Relaxed structures from a DFT study of these cases:
- an O vacancy with added N near the interface of amorphous Hf0.5Zr0.5O2 on amorphous SiO2
- an O vacancy near the interface of amorphous Hf0.5Zr0.5O2 on amorphous SiO2

They can include metastable forms and reference structures, such as a clean host or a free molecule. Learned potentials proposed many of the starting structures, and made any amorphous part.

A periodic cell (Hf20NO149Si35Zr20, charge +2, net moment 1 μB), relaxed in r2SCAN:
225
Lattice="11 0 0 0 11 0 0 0 24.4819" pbc="T T T"
Si 7.971 2.345 0.148
O 6.998 3.652 0.075
Hf 8.001 7.328 0.089
Zr 3.244 10.75 0.199
O 0.667 8.672 0.426
O 1.147 3.27 0.53
Hf 4.304 7.606 0.847
O 7.02 1.229 0.929
O 9.293 2.763 1.028
Zr 10.58 4.659 1.113
O 6.227 7.989 1.211
Hf 10.765 10.29 1.244
O 1.561 0.242 1.278
O 8.666 5.803 1.403
O 9.026 8.688 1.387
Zr 7.268 10.058 1.474
O 3.982 0.853 1.834
O 3.35 9.233 1.92
O 9.064 0.135 2.019
Zr 2.241 2.126 2.007
O 0.584 5.963 2.299
O 4.23 3.337 2.398
O 3.43 6.699 2.441
Hf 5.698 1.926 2.599
O 0.248 9.119 2.939
O 5.856 10.774 2.938
O 0.239 1.639 2.963
O 7.394 2.994 2.953
Hf 9.27 1.92 3.069
Hf 7.852 4.997 3.12
O 9.8 4.141 3.189
Hf 1.714 7.686 3.235
O 7.568 9.133 3.323
O 1.717 3.611 3.377
Zr 9.378 8.283 3.427
Zr 3.767 10.461 3.51
Zr 3.946 5.003 3.561
O 5.927 5.475 3.606
O 2.625 1.059 3.926
O 8.383 6.627 4.224
Zr 0.361 5.06 4.306
O 8.245 0.631 4.417
O 0.012 7.202 4.514
O 2.822 8.761 4.535
O 5.431 1.663 4.575
O 2.213 6.008 4.608
Hf 1.143 2.071 4.894
Zr 6.767 10.11 4.88
O 10.02 2.381 5.204
O 3.89 3.858 5.27
O 4.745 10.188 5.3
O 7.567 4.399 5.381
O 9.249 9.111 5.394
O 0.343 0.192 5.477
O 6.216 8.161 5.481
O 4.449 6.315 5.641
Zr 6.546 6.183 5.735
O 1.264 3.883 5.849
O 10.142 5.321 5.952
Zr 9.32 0.404 6.104
Hf 4.236 8.33 6.14
Hf 4.499 2.169 6.209
Zr 9.958 7.377 6.314
Zr 9.008 3.691 6.504
Hf 2.777 5.194 6.546
O 2.41 1.503 6.578
O 7.408 10.644 6.798
O 8.127 6.797 7.034
Zr 1.257 10.506 7.094
O 0.444 8.462 7.196
O 8.495 1.861 7.257
O 2.848 9.341 7.327
O 6.034 2.783 7.457
O 4.737 0.694 7.739
O 3.561 3.735 7.778
O 1.115 5.785 7.842
O 3.371 6.77 7.846
O 5.985 5.659 7.946
O 10.431 10.935 7.915
O 5.136 8.685 7.979
Zr 6.84 0.946 8.282
O 9.118 4.367 8.426
O 0.509 3.044 8.51
Zr 2.265 2.264 8.592
Hf 1.651 7.67 8.672
O 2.156 0.264 8.877
Hf 7.836 6.053 8.926
Hf 4.067 10.182 8.937
Hf 5.325 3.824 9.112
O 9.793 6.72 9.242
Zr 0.023 4.8 9.322
Hf 4.82 7.208 9.403
O 6.121 10.438 9.596
O 8.529 1.06 9.724
O 3.159 8.507 9.749
O 6.878 7.546 9.822
O 0.431 9.096 9.845
Zr 10.269 10.856 9.911
O 3.705 2.582 9.983
O 7.09 4.499 10.045
O 6.149 2.176 10.137
N 4.53 5.251 10.445
O 1.035 6.552 10.362
Hf 8.165 2.855 10.618
O 3.587 6.088 10.818
O 9.078 9.377 10.816
O 0.243 1.184 10.918
O 1.496 4.134 10.91
Zr 10.339 7.708 10.921
O 9.93 3.801 10.964
Zr 7.037 9.346 11.007
O 5.082 8.411 11.28
O 3.932 10.72 11.273
Hf 4.332 1.655 11.61
O 8.809 6.641 11.808
Hf 0.389 2.82 12.017
Hf 1.892 5.738 12.157
Si 4.129 9.348 12.19
O 7.131 10.898 12.238
O 2.578 2.089 12.527
O 8.12 2.331 12.48
O 0.441 7.116 12.71
O 2.774 8.744 12.85
O 7.106 8.141 13.008
Si 7.101 1.246 13.14
O 5.605 1.883 13.055
Si 8.247 6.978 13.263
O 0.816 4.452 13.45
O 5.058 9.704 13.5
O 3.211 6.061 13.578
O 0.385 1.869 13.786
Si 1.931 1.497 13.945
O 2.171 10.924 13.962
O 7.649 5.76 14.124
O 9.389 7.759 14.131
Si 6.092 8.673 14.223
Si 10.964 7.468 14.258
Si 2.22 9.371 14.281
O 0.757 8.802 14.636
O 7.529 0.936 14.656
O 5.329 7.338 14.667
O 9.567 4.189 14.846
Si 4.247 6.116 14.803
O 4.952 4.656 14.915
Si 0.131 4.616 14.956
O 2.744 2.186 15.124
O 0.282 6.224 15.215
O 7.077 9.407 15.265
Si 8.215 4.902 15.396
O 3.167 9.1 15.545
Si 7.734 10.825 15.793
O 7.128 3.852 15.97
Si 5.521 3.845 16.213
O 0.744 3.864 16.224
O 3.537 6.363 16.241
O 9.29 10.822 16.262
O 4.975 2.328 16.38
Si 3.438 1.863 16.55
O 8.616 5.936 16.577
O 3.223 0.324 16.921
O 0.373 1.31 16.978
Si 3.437 9.741 17.01
O 6.935 0.193 17.139
Si 0.979 2.776 17.411
O 4.964 9.535 17.409
Si 10.036 0.545 17.521
O 2.578 2.697 17.638
O 4.955 4.587 17.552
Si 4.316 6.08 17.637
O 5.623 7.011 17.787
O 2.544 8.993 18.115
Si 8.943 5.775 18.155
Si 6.214 10.189 18.16
O 9.158 1.69 18.283
O 8.89 4.221 18.53
O 10.33 6.508 18.529
O 7.135 8.934 18.615
O 10.334 10.446 18.672
O 0.265 3.192 18.8
O 3.286 6.473 18.814
Si 6.611 7.444 18.981
Si 9.688 2.974 19.13
O 7.847 6.46 19.085
Si 2.66 7.901 19.309
O 5.848 0.038 19.478
Si 10.684 7.203 19.95
O 1.204 7.669 19.872
Si 9.803 10.129 20.175
O 9.812 8.523 20.324
O 5.906 7.315 20.419
O 3.591 8.479 20.523
O 8.315 10.686 20.472
Si 6.862 0.352 20.695
O 9.46 2.809 20.726
O 7.004 1.943 20.869
O 10.467 6.114 21.142
O 10.789 10.879 21.232
Si 4.645 7.578 21.372
Si 8.152 2.745 21.676
O 3.865 6.24 21.823
O 7.62 4.221 22.048
O 6.166 10.768 22.028
O 1.001 7.482 22.641
Si 0.338 0.324 22.673
O 0.917 1.857 22.659
Si 10.628 6.556 22.695
O 5.284 8.353 22.666
O 2.494 4.107 22.86
O 5.09 4.171 22.853
Si 3.782 5.116 22.998
O 1.639 10.274 22.992
O 8.411 1.977 23.103
O 9.374 7.412 23.194
Si 6.071 9.677 23.178
Si 6.597 4.573 23.26
Si 1.88 2.794 23.58
Si 1.516 8.672 23.564
O 6.736 6.106 23.665
O 10.76 5.333 23.763
O 10.364 0.042 23.906
O 7.489 9.344 23.89
O 3.09 8.637 23.972
O 3.013 1.801 24.211
O 3.833 5.918 24.398
O 5.238 10.261 24.461

A periodic cell (Hf20NO149Si35Zr20, charge +3), relaxed in r2SCAN:
225
Lattice="11 0 0 0 11 0 0 0 24.4819" pbc="T T T"
O 7.022 3.647 0.141
Hf 8.007 7.337 0.067
Si 7.993 2.329 0.17
Zr 3.221 10.723 0.22
O 0.678 8.615 0.425
O 1.158 3.265 0.547
O 7.033 1.201 0.933
Hf 4.309 7.583 0.861
O 9.319 2.756 1.047
Zr 10.614 4.676 1.102
O 6.229 8.004 1.243
Hf 10.755 10.227 1.218
O 1.53 0.22 1.336
O 8.708 5.763 1.311
O 9.018 8.662 1.416
Zr 7.273 10.039 1.491
O 3.948 0.829 1.862
O 3.326 9.195 1.94
O 9.107 0.137 2.029
Zr 2.234 2.127 2.033
O 0.577 5.988 2.343
O 4.229 3.291 2.411
O 3.421 6.664 2.458
Hf 5.699 1.887 2.587
O 7.409 2.934 2.93
O 5.823 10.754 2.926
O 0.284 1.711 3.035
Hf 7.838 4.92 2.956
O 0.242 9.085 2.96
Hf 9.303 1.912 3.083
O 9.795 4.162 3.192
Hf 1.709 7.653 3.239
O 1.786 3.674 3.394
O 7.61 9.209 3.375
O 5.91 5.427 3.461
Zr 9.387 8.292 3.487
Zr 3.722 10.453 3.521
Zr 3.888 4.953 3.56
O 2.675 1.111 4.02
O 8.279 6.604 4.08
O 8.289 0.635 4.433
Zr 0.331 5.072 4.355
O 5.529 1.634 4.593
O 2.206 6.027 4.643
O 10.956 7.172 4.594
O 2.814 8.748 4.552
Hf 1.15 2.11 4.949
Zr 6.721 10.206 4.884
O 10.001 2.439 5.259
O 3.885 3.833 5.337
O 7.514 4.38 5.293
O 4.685 10.252 5.317
Zr 6.604 6.261 5.411
O 6.181 8.243 5.425
O 0.334 0.232 5.505
O 9.242 9.016 5.485
O 4.538 6.283 5.594
O 1.268 3.929 5.863
O 10.103 5.306 6.035
Hf 4.207 8.334 6.113
Zr 9.309 0.447 6.151
Hf 4.488 2.106 6.171
Zr 9.934 7.359 6.444
Zr 8.892 3.733 6.506
Hf 2.806 5.206 6.561
O 2.378 1.556 6.676
O 7.422 10.654 6.784
O 7.984 6.589 7.05
Zr 1.253 10.555 7.122
O 0.461 8.473 7.207
O 8.451 1.891 7.285
O 2.858 9.421 7.345
O 5.954 2.859 7.431
O 4.762 0.709 7.739
O 3.389 6.911 7.688
O 1.165 5.8 7.838
O 5.168 8.816 7.923
O 10.425 10.922 7.941
O 3.474 3.82 7.969
Zr 6.83 0.956 8.301
O 0.434 3.037 8.427
O 5.741 5.699 8.437
O 8.995 4.279 8.55
Hf 1.687 7.683 8.646
Zr 2.21 2.335 8.711
O 2.145 0.312 8.938
Hf 7.817 6.031 9.039
Hf 4.019 10.283 8.966
O 9.816 6.72 9.147
Hf 5.315 3.766 9.167
Zr 0.013 4.78 9.273
Hf 4.966 7.41 9.273
O 8.582 1.002 9.73
O 6.976 7.698 9.733
O 3.217 8.497 9.734
O 6.077 10.474 9.653
O 6.347 2.203 9.942
O 0.471 9.059 9.852
Zr 10.281 10.847 9.939
O 3.827 2.423 10.076
O 7.012 4.554 10.246
O 1.102 6.484 10.33
Hf 8.237 2.914 10.509
O 3.741 6.041 10.703
O 1.506 3.998 10.779
O 0.254 1.224 10.904
Zr 10.394 7.668 10.9
O 9.136 9.347 10.855
O 9.964 3.919 10.982
N 4.002 4.848 10.955
Zr 7.088 9.409 11.036
O 5.121 8.369 11.273
O 3.889 10.681 11.3
O 8.777 6.62 11.685
Hf 4.141 1.595 11.808
Hf 0.306 2.82 12.048
Hf 1.986 5.624 12.098
Si 4.153 9.299 12.183
O 7.237 10.929 12.259
O 8.202 2.369 12.389
O 2.421 2.105 12.621
O 0.506 7.032 12.655
O 2.8 8.744 12.867
O 5.659 1.915 12.951
O 7.14 8.146 12.971
Si 7.179 1.314 13.091
Si 8.259 6.948 13.169
O 0.887 4.42 13.432
O 3.255 6.127 13.509
O 5.109 9.716 13.454
O 0.234 1.871 13.833
O 2.054 10.914 13.939
Si 1.765 1.475 14.036
O 7.662 5.744 14.046
O 9.436 7.708 14.001
Si 0.004 7.411 14.188
Si 6.148 8.699 14.202
Si 2.209 9.366 14.278
O 7.556 1.027 14.629
O 0.768 8.746 14.607
O 5.369 7.371 14.653
O 9.582 4.184 14.761
Si 4.271 6.157 14.762
Si 0.147 4.592 14.931
O 4.949 4.681 14.851
O 2.652 2.14 15.168
O 0.302 6.193 15.179
O 7.135 9.47 15.207
Si 8.226 4.888 15.326
O 3.172 9.169 15.536
Si 7.768 10.896 15.755
O 7.124 3.845 15.885
Si 5.519 3.864 16.15
O 0.721 3.857 16.221
O 3.543 6.391 16.191
O 9.322 10.882 16.232
O 4.938 2.358 16.315
O 8.631 5.907 16.518
Si 3.416 1.883 16.578
O 3.219 0.353 16.993
O 0.397 1.326 17.011
Si 3.462 9.771 17.017
O 6.969 0.236 17.107
O 5.008 9.591 17.342
Si 0.978 2.804 17.438
Si 10.048 0.56 17.528
O 4.983 4.623 17.489
Si 4.308 6.099 17.6
O 2.581 2.752 17.656
O 5.577 7.071 17.783
Si 8.927 5.768 18.109
O 2.603 8.981 18.115
Si 6.248 10.227 18.126
O 9.17 1.695 18.302
O 8.867 4.22 18.51
O 10.31 6.5 18.501
O 7.148 8.957 18.585
O 10.328 10.437 18.659
O 0.254 3.229 18.815
O 3.263 6.44 18.779
O 7.816 6.463 19.01
Si 6.603 7.475 18.955
Si 9.677 2.994 19.138
Si 2.665 7.874 19.299
O 5.876 0.065 19.45
O 1.192 7.67 19.827
Si 10.674 7.194 19.919
Si 9.806 10.118 20.166
O 9.802 8.511 20.308
O 5.933 7.344 20.412
O 3.582 8.423 20.535
O 8.327 10.692 20.479
Si 6.87 0.352 20.691
O 9.446 2.84 20.736
O 7.003 1.941 20.899
O 10.473 6.104 21.118
O 10.808 10.853 21.224
Si 4.667 7.551 21.373
Si 8.149 2.751 21.697
O 3.923 6.19 21.826
O 6.162 10.741 22.008
O 7.616 4.22 22.1
O 1.01 7.482 22.607
Si 0.34 0.3 22.67
O 0.909 1.836 22.679
Si 10.647 6.543 22.669
O 5.288 8.332 22.677
O 2.505 4.078 22.868
O 5.094 4.126 22.93
Si 3.792 5.087 23.015
O 1.644 10.257 23.017
O 8.423 1.979 23.123
O 9.383 7.383 23.183
Si 6.058 9.672 23.176
Si 6.597 4.558 23.317
Si 1.881 2.772 23.592
Si 1.53 8.642 23.56
O 6.709 6.095 23.721
O 10.816 5.335 23.753
O 7.479 9.344 23.899
O 10.357 10.998 23.895
O 3.097 8.613 23.985
O 2.996 1.77 24.241
O 3.812 5.906 24.409
O 5.214 10.265 24.451

A periodic cell (Hf20NO149Si35Zr20, charge +2, net moment 1 μB), relaxed in r2SCAN:
225
Lattice="11 0 0 0 11 0 0 0 24.4819" pbc="T T T"
O 7.042 3.644 0.114
Hf 7.988 7.348 0.109
Si 8.032 2.338 0.154
Zr 3.234 10.695 0.231
O 0.724 8.581 0.492
O 1.129 3.278 0.577
O 7.069 1.198 0.881
Hf 4.301 7.556 0.905
O 9.334 2.771 1.06
Zr 10.573 4.685 1.142
O 8.673 5.758 1.325
O 6.217 8.024 1.256
Hf 10.755 10.18 1.276
O 1.512 0.189 1.372
O 9.025 8.648 1.467
Zr 7.325 10.072 1.521
O 3.948 0.824 1.855
O 3.432 9.234 1.884
Zr 2.212 2.1 2.045
O 9.121 0.154 2.055
O 4.174 3.283 2.365
O 0.519 5.956 2.425
Hf 5.681 1.891 2.535
O 3.343 6.691 2.487
O 7.388 2.927 2.888
O 5.887 10.811 2.899
Hf 7.753 4.916 2.961
O 0.211 9.047 3.046
O 0.259 1.728 3.08
Hf 9.294 1.944 3.121
O 9.741 4.174 3.227
Hf 1.647 7.593 3.347
O 1.789 3.671 3.441
O 5.821 5.459 3.401
O 7.646 9.233 3.426
Zr 3.797 4.921 3.517
Zr 3.706 10.451 3.507
Zr 9.375 8.247 3.592
O 2.603 1.075 3.951
O 8.223 6.589 4.076
O 8.314 0.665 4.475
O 5.487 1.722 4.544
Zr 0.258 5.02 4.462
O 2.777 8.772 4.532
O 2.155 6.008 4.681
O 10.881 7.08 4.718
Zr 6.75 10.243 4.906
Hf 1.176 2.107 4.98
O 7.407 4.377 5.187
O 4.749 10.244 5.194
O 9.969 2.538 5.302
O 3.959 3.993 5.34
Zr 6.521 6.314 5.385
O 6.236 8.29 5.488
O 9.273 8.941 5.601
O 0.341 0.307 5.661
O 4.514 6.399 5.672
O 1.29 3.932 5.919
Zr 9.312 0.545 6.221
Hf 4.604 2.278 6.185
Hf 4.227 8.45 6.176
O 10.079 5.244 6.285
O 2.609 1.747 6.528
Zr 8.671 3.784 6.536
Hf 2.82 5.303 6.602
Zr 9.82 7.295 6.657
O 7.444 10.716 6.82
O 2.984 9.869 7.049
O 7.807 6.441 7.069
Zr 1.056 10.147 7.114
O 8.461 1.945 7.351
O 0.56 8.183 7.351
O 4.972 0.731 7.496
O 6.079 3.021 7.563
O 3.221 7.106 7.633
O 10.162 10.634 7.943
O 3.504 3.86 7.984
O 1.25 5.609 7.99
O 5.079 8.896 7.969
Zr 6.827 0.976 8.332
Zr 2.118 2.284 8.438
O 0.284 2.925 8.52
O 8.754 4.275 8.607
O 5.55 5.776 8.619
O 1.723 0.268 8.706
Hf 3.878 10.545 8.825
O 9.641 6.8 8.95
Hf 1.687 7.404 9.023
Zr 10.719 4.743 9.057
Hf 5.218 3.828 9.19
Hf 7.624 6.101 9.159
Hf 4.734 7.537 9.399
O 3.69 1.682 9.61
O 3.049 8.856 9.569
O 5.988 10.587 9.647
O 8.505 1.071 9.811
O 6.796 7.784 9.772
Zr 10.191 10.756 9.937
O 0.385 8.864 9.976
O 6.101 2.25 10.203
O 6.894 4.553 10.312
O 3.166 6.447 10.331
O 0.621 6.101 10.408
Hf 8.167 2.948 10.624
O 2.074 3.71 10.718
O 8.996 9.293 10.796
O 10.094 3.739 10.892
Zr 10.263 7.59 11.007
Zr 6.951 9.492 11.015
O 0.139 1.006 11.073
N 3.372 3.905 11.206
O 4.979 8.48 11.332
O 8.525 6.431 11.424
O 3.933 10.805 11.489
Hf 4.285 1.754 11.593
Hf 2.221 5.691 11.93
Hf 0.49 2.696 11.982
Si 4.139 9.442 12.336
O 7.262 10.939 12.301
O 8.091 2.439 12.488
O 0.781 7.176 12.532
O 2.474 1.927 12.575
O 7.106 8.088 12.913
O 5.596 1.826 13.036
Si 8.177 6.85 12.951
O 2.78 8.9 13.002
Si 7.131 1.303 13.159
O 0.936 4.441 13.243
O 3.407 6.189 13.419
O 9.559 7.644 13.39
O 5.17 9.697 13.592
O 0.324 2.02 13.839
Si 1.838 1.499 14.048
O 7.74 5.731 13.992
Si 0.079 7.39 13.984
Si 6.229 8.653 14.233
O 1.815 10.938 14.238
Si 2.114 9.398 14.406
O 7.575 0.991 14.677
O 9.599 4.095 14.669
Si 0.171 4.532 14.731
Si 4.332 6.155 14.732
O 5.481 7.33 14.745
O 0.689 8.69 14.666
O 4.982 4.667 14.837
O 0.181 6.151 14.968
O 2.783 2.191 15.12
O 7.299 9.389 15.194
Si 8.297 4.854 15.269
O 3.102 9.17 15.639
Si 7.862 10.841 15.76
O 7.168 3.865 15.865
O 0.776 3.903 16.079
Si 5.565 3.887 16.15
O 3.532 6.371 16.13
O 9.422 10.876 16.219
O 5.002 2.383 16.381
O 8.728 5.888 16.442
Si 3.461 1.935 16.571
O 3.211 0.422 17.03
O 0.444 1.398 16.962
O 7.092 0.161 17.131
Si 3.457 9.837 17.069
Si 1.002 2.897 17.34
O 5.021 9.686 17.317
Si 10.127 0.599 17.504
O 5.035 4.69 17.469
O 2.602 2.852 17.595
Si 4.27 6.125 17.561
O 5.475 7.166 17.796
Si 8.936 5.783 18.05
O 2.635 9.056 18.203
Si 6.258 10.255 18.151
O 9.226 1.727 18.264
O 8.84 4.244 18.484
O 10.298 6.515 18.51
O 0.261 3.342 18.707
O 3.191 6.438 18.723
O 7.064 8.967 18.711
O 10.438 10.504 18.66
O 7.771 6.479 18.869
Si 6.54 7.46 18.965
Si 9.704 3.043 19.086
Si 2.664 7.875 19.311
O 5.904 0.17 19.428
O 1.189 7.679 19.848
Si 10.665 7.216 19.926
Si 9.858 10.16 20.143
O 9.8 8.551 20.265
O 5.92 7.181 20.426
O 8.386 10.775 20.39
O 3.616 8.378 20.537
Si 6.926 0.406 20.66
O 9.494 2.892 20.692
O 7.054 1.989 20.909
O 10.436 6.142 21.134
O 10.83 10.84 21.261
Si 4.683 7.51 21.399
Si 8.214 2.801 21.683
O 3.892 6.194 21.901
O 6.265 10.73 21.961
O 7.654 4.26 22.093
O 0.98 7.488 22.634
O 5.341 8.348 22.64
Si 0.337 0.27 22.722
O 0.883 1.816 22.729
Si 10.611 6.558 22.696
O 2.507 4.054 22.901
O 5.115 4.125 22.912
O 8.512 2.03 23.106
Si 3.797 5.059 23.064
O 1.65 10.231 23.063
O 9.355 7.41 23.207
Si 6.09 9.696 23.152
Si 6.615 4.569 23.305
Si 1.853 2.766 23.636
Si 1.543 8.611 23.604
O 6.703 6.102 23.731
O 10.78 5.349 23.778
O 7.481 9.362 23.934
O 10.353 10.935 23.937
O 3.121 8.554 23.979
O 2.96 1.764 24.287
O 5.195 10.343 24.347
O 3.833 5.841 24.477

A periodic cell (Hf20NO149Si35Zr20, net moment 1 μB), relaxed in r2SCAN:
225
Lattice="11 0 0 0 11 0 0 0 24.4819" pbc="T T T"
O 3.855 5.856 0.004
O 7.038 3.659 0.09
Hf 7.989 7.359 0.143
Si 8.02 2.35 0.169
Zr 3.232 10.72 0.267
O 0.725 8.603 0.496
O 1.127 3.284 0.587
O 7.057 1.215 0.893
Hf 4.288 7.574 0.942
O 9.325 2.783 1.065
Zr 10.566 4.695 1.167
O 8.66 5.764 1.345
O 6.208 8.024 1.261
Hf 10.747 10.198 1.291
O 1.495 0.22 1.366
O 9.018 8.673 1.476
Zr 7.327 10.101 1.544
O 3.937 0.847 1.885
O 3.431 9.265 1.898
O 9.118 0.179 2.055
Zr 2.203 2.127 2.094
O 4.173 3.301 2.396
O 0.525 5.975 2.404
O 3.341 6.718 2.504
Hf 5.669 1.918 2.621
O 7.389 2.945 2.909
O 5.877 10.833 2.916
Hf 7.759 4.938 3.021
O 0.209 9.085 3.046
O 0.263 1.736 3.104
Hf 9.303 1.961 3.158
O 9.755 4.182 3.229
O 1.783 3.699 3.432
O 5.832 5.469 3.42
Hf 1.639 7.623 3.375
O 7.646 9.27 3.436
Zr 3.693 10.477 3.547
Zr 3.811 4.947 3.558
Zr 9.379 8.291 3.645
O 2.588 1.096 3.986
O 8.233 6.63 4.089
O 8.321 0.674 4.484
Zr 0.277 5.052 4.457
O 2.766 8.809 4.541
O 5.461 1.744 4.607
O 2.177 6.037 4.683
O 10.921 7.123 4.699
Zr 6.732 10.274 4.93
Hf 1.168 2.118 5.054
O 7.461 4.42 5.222
O 4.732 10.269 5.22
O 9.977 2.531 5.302
O 3.94 3.993 5.34
Zr 6.552 6.346 5.454
O 6.224 8.316 5.468
O 9.282 8.953 5.625
O 0.337 0.307 5.691
O 4.545 6.398 5.69
O 1.291 3.978 5.89
O 10.067 5.291 6.213
Hf 4.221 8.472 6.214
Zr 9.303 0.52 6.257
Hf 4.569 2.309 6.294
O 2.556 1.777 6.615
Zr 8.733 3.772 6.57
Hf 2.829 5.306 6.626
Zr 9.858 7.297 6.712
O 7.425 10.723 6.815
O 7.835 6.539 7.103
O 2.989 9.898 7.118
Zr 1.075 10.214 7.188
O 0.59 8.233 7.348
O 8.453 1.934 7.362
O 4.937 0.708 7.531
O 6.045 2.99 7.582
O 3.21 7.133 7.591
O 3.514 3.861 7.984
O 1.24 5.616 7.961
O 5.111 8.888 7.964
O 10.138 10.613 7.966
O 0.157 2.899 8.217
Zr 6.795 1.03 8.347
Zr 2.045 2.369 8.57
O 8.782 4.311 8.58
O 5.606 5.802 8.637
O 1.662 0.327 8.813
O 9.709 6.783 8.947
Hf 3.883 10.6 8.932
Hf 1.704 7.416 9.011
Zr 10.802 4.648 9.112
Hf 7.688 6.102 9.201
Hf 5.19 3.905 9.346
Hf 4.774 7.561 9.406
O 3.072 8.87 9.576
O 5.993 10.577 9.648
O 3.669 1.699 9.674
O 8.497 1.013 9.826
O 6.835 7.79 9.804
O 0.418 8.869 9.988
Zr 10.193 10.725 9.973
O 6.148 2.222 10.139
O 3.192 6.446 10.197
O 1.543 3.63 10.389
O 6.938 4.561 10.355
O 0.688 6.1 10.386
Hf 8.091 2.878 10.671
O 9.031 9.267 10.826
O 9.944 3.729 10.906
Zr 6.988 9.505 10.999
Zr 10.367 7.557 11.05
O 0.011 0.952 11.24
N 3.982 3.968 11.191
O 8.583 6.431 11.406
O 4.996 8.482 11.353
O 3.963 10.823 11.439
Hf 4.204 1.869 11.67
Hf 2.393 5.425 11.711
Hf 0.424 2.755 11.853
Si 4.152 9.487 12.321
O 7.271 10.91 12.348
O 8.016 2.418 12.544
O 0.909 7.128 12.478
O 2.376 1.867 12.593
Si 8.256 6.849 12.936
O 7.191 8.096 12.908
O 2.772 9.037 13.02
O 5.545 1.77 13.092
O 0.997 4.416 13.05
Si 7.081 1.261 13.203
O 3.465 6.129 13.254
O 9.677 7.573 13.362
O 5.196 9.691 13.588
Si 0.214 7.199 13.935
O 0.357 2.354 14.004
O 7.785 5.743 13.98
Si 1.725 1.472 14.055
O 1.334 10.923 14.138
Si 6.257 8.634 14.191
Si 1.996 9.477 14.376
O 9.56 3.977 14.588
Si 0.197 4.217 14.57
Si 4.335 6.133 14.594
O 7.534 0.96 14.728
O 5.497 7.298 14.661
O 0.799 8.463 14.736
O 4.963 4.635 14.763
O 0.205 5.894 14.821
O 2.808 1.875 15.15
Si 8.342 4.816 15.216
O 7.301 9.348 15.211
O 3.04 9.534 15.592
O 7.161 3.887 15.834
Si 7.86 10.798 15.78
O 3.525 6.404 15.993
O 0.75 3.848 16.067
Si 5.558 3.892 16.083
O 9.43 10.866 16.224
O 5.006 2.389 16.357
O 8.821 5.808 16.41
Si 3.484 1.91 16.62
O 0.479 1.356 17
Si 3.44 9.914 17.099
O 7.122 0.091 17.177
O 3.292 0.494 17.344
Si 1.008 2.886 17.328
O 5.005 9.67 17.305
O 4.998 4.712 17.38
Si 4.214 6.136 17.443
Si 10.139 0.579 17.511
O 2.614 2.915 17.543
O 5.399 7.176 17.771
Si 8.947 5.749 18.02
O 2.592 9.018 18.125
Si 6.232 10.216 18.173
O 9.246 1.715 18.271
O 8.854 4.23 18.525
O 10.27 6.516 18.535
O 3.106 6.404 18.593
O 0.282 3.32 18.713
O 7.719 6.442 18.743
O 10.437 10.479 18.668
O 6.992 8.921 18.774
Si 6.483 7.397 18.936
Si 9.728 3.026 19.102
Si 2.641 7.838 19.233
O 5.893 0.159 19.439
O 1.189 7.664 19.841
Si 10.66 7.21 19.944
Si 9.86 10.158 20.157
O 9.806 8.55 20.291
O 5.898 7.043 20.398
O 3.648 8.33 20.419
O 8.383 10.765 20.381
Si 6.93 0.412 20.657
O 9.521 2.87 20.708
O 7.077 1.998 20.878
O 10.436 6.148 21.159
O 10.831 10.855 21.264
Si 4.677 7.487 21.354
Si 8.226 2.799 21.687
O 3.843 6.222 21.911
O 6.287 10.778 21.983
O 7.665 4.263 22.074
O 5.343 8.388 22.538
O 0.978 7.506 22.642
Si 0.343 0.278 22.733
O 0.892 1.824 22.739
Si 10.61 6.574 22.724
O 2.513 4.064 22.92
O 5.124 4.167 22.877
O 8.498 2.031 23.113
Si 3.796 5.08 23.074
Si 6.085 9.705 23.141
O 1.656 10.241 23.061
O 9.357 7.429 23.23
Si 6.628 4.592 23.287
Si 1.55 8.626 23.616
Si 1.86 2.773 23.658
O 6.727 6.127 23.698
O 10.78 5.359 23.79
O 7.461 9.36 23.936
O 10.348 10.938 23.932
O 3.127 8.558 23.988
O 2.977 1.775 24.286
O 5.175 10.341 24.325
